Computed values

When GaS$_4$Ta$_4$Te$_4$ (space group F$\bar{4}$3m) is calculated with GGA-PBEsol, the volume is 24.1 Å³ per atom.